{"formula": "GaHgISe", "sg": "P3m1", "xc": "rVV10", "maximum phonon frequency at Γ (simulation cell) [cm-1]": 243.6}
{"formula": "Ag3NbS2TeSe", "sg": "Cm", "case": "+2% biaxial strain in the (001) plane, other dimensions held", "xc": "r2SCAN", "lowest q = 0 optical phonon frequency ν_opt (minus sign if imaginary) [cm-1]": 40.54, "mean clamped-ion dielectric constant": 5.202, "long-wavelength refractive index n_∞ averaged over polarisation directions": 2.281}
{"formula": "Na2MgSiSe4", "sg": "I-42m", "case": "on the lattice of Na2CdSiSe4", "xc": "HSE06", "calculated bandgap [eV]": 2.96}
{"formula": "BMgRh3", "sg": "Pm-3m", "xc": "vdW-DF3-opt1", "bulk modulus B [GPa]": 194}
{"formula": "As2C2HfTa3", "sg": "P3m1", "xc": "HSE06", "remark": "doubtful: it includes the strain energy of another functional's geometry", "ΔH_f [eV atom⁻¹]": -0.86}
{"formula": "CrGaMn2", "sg": "Fm-3m", "xc": "PBEsol+DMFT", "remark": "doubtful: the result may owe much to the strain of another method's geometry", "largest local d moment surviving at long times in the paramagnet [μ_B]": 4.114, "largest instantaneous d-shell magnetic moment [μ_B]": 4.247}
{"formula": "Au2Nb3", "sg": "I4/mmm", "xc": "HSE06", "ΔH_f [eV atom⁻¹]": -0.19}
{"formula": "rhombohedral BaBiO3", "sg": "R-3", "case": "+1.6% [0001] uniaxial strain, lateral dimensions fixed", "xc": "optB88-vdW", "strain-induced change in total energy [meV/atom]": 2.180, "tension-positive uniaxial stress [GPa]": 2.442}
{"formula": "LiBrF6", "sg": "R-3m", "xc": "rMS-RPBEl", "m_h* (harmonic average over directions) [m₀]": 3.274}
{"formula": "CrZr5", "sg": "Cmmm", "xc": "PBEsol+SOC", "calculated bandgap [eV]": 0.00}
{"formula": "GePtSTe", "sg": "C2/m", "xc": "HSE06", "ΔH_f [eV atom⁻¹]": -0.15}
{"formula": "In2Se", "sg": "P-3m1", "case": "-1% equibiaxial strain in (11-20)", "xc": "HSE06", "calculated bandgap [eV]": 0.00}
{"formula": "HfC2", "sg": "P6/mmm", "case": "on the lattice of HfB2", "xc": "HISS", "density of states within about 0.2 eV of the Fermi energy [states/eV per atom]": 0.264, "Fermi-surface average of v_F [10⁵ m/s]": 9.971}
{"formula": "In3Al2GaN6", "sg": "C2/m", "xc": "r2SCAN", "average volume per atom [Å³/atom]": 10.6}
{"formula": "CSi3", "sg": "P31m", "xc": "PBEsol", "ΔH_f [eV atom⁻¹]": 0.07}
{"formula": "Ga2PtRu", "sg": "P4/mmm", "xc": "r2SCAN", "average volume per atom [Å³/atom]": 14.0}
{"formula": "Bi2GeSe4", "sg": "R3m", "xc": "PET-OMAD-S (machine-learned potential)", "remark": "doubtful: it includes the strain energy of another functional's geometry", "ΔH_f [eV atom⁻¹]": -0.31}
{"formula": "HfN4NbV2", "sg": "P3m1", "xc": "r2SCAN", "e-ph resistivity at 300 K (I ∥ ab) [μΩ·cm]": 24.76, "ρ_c (phonon-limited, 300 K) [μΩ·cm]": 294.0, "total EPC strength λ": 0.232, "mean free path of electrons at 300 K [nm]": 7.568}
{"formula": "Mg3TaN3", "sg": "Cmcm", "xc": "HSE12", "calculated bandgap [eV]": 0.17}
{"formula": "Na2Rh", "sg": "Fm-3m", "case": "at 4 GPa", "xc": "r2SCAN", "density of states within about 0.2 eV of the Fermi energy [states/eV per atom]": 1.144, "Fermi-surface average of v_F [10⁵ m/s]": 1.973, "largest single-site spin moment (m_max) [μ_B]": 0.000}
{"formula": "Sr2GaAuN", "sg": "P4/mmm", "xc": "PBEsol", "resistivity–mean free path product in the basal plane [10⁻¹⁶ Ω m²]": 14.48, "c-axis resistivity–mean free path product [10⁻¹⁶ Ω m²]": 17.98, "Poisson's ratio (Hill)": 0.272, "speed of sound (longitudinal, polycrystalline) [km/s]": 3.794, "transverse sound velocity v_t of the polycrystalline aggregate [km/s]": 2.125, "elastic-constant Debye temperature T_D [K]": 251.8}
{"formula": "Ca4O9Ta2", "sg": "P63/m", "xc": "SevenNet-l3i5 (machine-learned potential)", "lowest q = 0 optical phonon frequency ν_opt (minus sign if imaginary) [cm-1]": -69.61}
{"formula": "Ga2Se2S", "sg": "Cm", "case": "-4.5% biaxial strain in the (100) plane", "xc": "rVV10", "strain-induced change in total energy [meV/atom]": 31.79, "average in-plane stress (σ_xx + σ_yy)/2 (tensile > 0) [GPa]": -3.857}
{"formula": "Br4I2K2Te", "sg": "I4/m", "case": "+3% equibiaxial strain in (001)", "xc": "r2SCAN", "strain-induced change in total energy [meV/atom]": 2.440, "average in-plane stress (σ_xx + σ_yy)/2 (tensile > 0) [GPa]": 0.311}
{"formula": "ordered CuS0.5Te0.5", "sg": "P-4m2", "xc": "HSE06", "density of states within about 0.2 eV of the Fermi energy [states/eV per atom]": 0.450, "Fermi-surface average of v_F [10⁵ m/s]": 6.036, "Voigt–Reuss–Hill shear modulus [GPa]": 15.79, "Hill Young's modulus E_H [GPa]": 44.09, "C11 [GPa]": 95.96, "C12 [GPa]": 48.71}
{"formula": "C3Ta2Zr", "sg": "P4/nmm", "xc": "PBEsol", "ΔH_f [eV atom⁻¹]": -0.77}
{"formula": "SiC", "sg": "I212121", "xc": "WC", "calculated bandgap [eV]": 0.00, "observed": "SiC (phase not stated): band gap 3.0 eV (300 K, hexagonal polytype, c = 15.117 A)"}
{"formula": "Zr2CO", "sg": "Pmma", "xc": "LDA", "average volume per atom [Å³/atom]": 12.0}
{"formula": "AsNaO6Ti2", "sg": "C2/m", "xc": "MACE-MPA-0 (machine-learned potential)", "ΔH_f [eV atom⁻¹]": -2.42}
{"formula": "ordered In0.5Ga1.5AsN", "sg": "Pm", "xc": "r2SCAN", "average volume per atom [Å³/atom]": 17.5}
{"formula": "BaOSZn", "sg": "P3m1", "xc": "G0W0+BSE", "refractive index at 589 nm including excitonic effects": 2.260}
{"formula": "ZrTi2C", "sg": "C2/m", "xc": "vdW-DF3-opt2", "density of states within about 0.4 eV of the Fermi energy [states/eV per atom]": 0.964}